Computed values

CsFe2Se3 (Cmcm), (110) surface, 7.4 Å film | PBEsol+DMFT | theoretical band-gap energy 0.00 eV
rhombohedral PtTe (R-3m), W_Pt, substitution level 1/14 | rVV10 | substitution energy E_sub 1.77 eV
(11-20)-oriented trigonal CdHg2ZnS4 surface (P3m1), 10.1 Å thick layer | HSEsol | theoretical minimum direct energy gap 1.941 eV
ZrRhAg2 (I4/mmm), (100) surface, 3.8 Å film | GGA-PBEsol | density of states within about 0.2 eV of the Fermi energy 0.847 states/eV per atom